Simulation summary

| Formula | System | Functional | Remark | Change in Griffith work of interfacial separation per solute atom (Rice-Wang, negative if embrittling), solute kept at the site where cleavage finds it [eV] | ΔW_sep per unit area, no solute redistribution after cleavage [J m-2] |
|---|---|---|---|---|---|
| In at the Σ13 (320)[001] symmetric tilt grain boundary in fcc Cu | one solute atom per 0.69 nm² | r2SCAN | only its sign was checked against measurements | -0.34 | -0.08 |